Computed values

- Na3Sc3PuS8 [R-3m, #166]: r²SCAN distance to the convex hull 30 meV/atom, cohesion energy 4.76 eV atom⁻¹, theoretical density 3.54 g cm⁻³, DFT+SOC formation energy -1.958 eV atom⁻¹
- Sr2GeO4 [P2_1/c, #14]: GW (G0W0@r2SCAN) computed direct band gap 6.50 eV, QP renormalization factor Z_VBM 0.78, QP weight at the CBM 0.85, computed E_g^SOC 6.50 eV, computed SOC-corrected minimum direct gap 6.50 eV
- EuPtBr6 [C2/c, #15]: r2SCAN+rVV10 formation enthalpy -1.11 eV atom⁻¹
- Rb2HgU3S8 [Cm]: HSE06 computed direct band gap 0.17 eV
- MgVGe [P4/nmm, #129]: r2SCAN + SOC V orbital moment for magnetization along the c axis -0.012 μB, V orbital moment for magnetization along [1 −1 0] -0.013 μB
- Zn4AsNI2 [I-4]: r²SCAN n(Zn 3d) per atom summed over filled states 10, barycentre of the filled part of the Zn 3d band referenced to the valence band edge E_v -6.27 eV, n(As 4s) per atom summed over filled states 1.8, barycentre of the filled part of the As 4s band referenced to the valence band edge E_v -10.25 eV, n(As 4p) per atom summed over filled states 4.6, barycentre of the filled part of the As 4p band referenced to the valence band edge E_v -1.76 eV
- borcarite Ca4Mg[B4O6(OH)6](CO3)2: HSE06 computed direct band gap 6.93 eV, computed E_g^SOC 6.74 eV
- KCa2AcSe4 [P2/m, #10]: r2SCAN+rVV10 shifted to the HSE06 gap computed absorption onset relative to the band gap 0.99 eV, direct absorption onset at α = 10 μm⁻¹ 3.54 eV, linear absorption coefficient (direct transitions, 589 nm) 0.00 per μm, maximum theoretical PV efficiency for a 0.5-micrometer-thick absorber (direct absorption only) 3.1 %
- MnCu4Zn7 [P-1, #2]: r²SCAN mean Bader effective charge Q_B of Mn 0.51 e, mean Bader effective charge Q_B of Cu -0.20 e, mean Bader effective charge Q_B of Zn 0.04 e
- Sr2GaGeP [P2_1/m, #11]: r2SCAN+rVV10 electron band mass 0.48 mₑ
- LiNpF6 [C2/m]: r2SCAN+U onset of opposite-spin states below the top of the valence band 1.95 eV, absolute difference between majority- and minority-spin CBM energies 0.54 eV
- K3CeY2Se6 [C2/m, #12]: r2SCAN+rVV10 average Bader volume of K 21.4 Å3, average Bader volume of Ce 21.2 Å3, average Bader volume of Y 15.4 Å3, average Bader volume of Se 39.5 Å3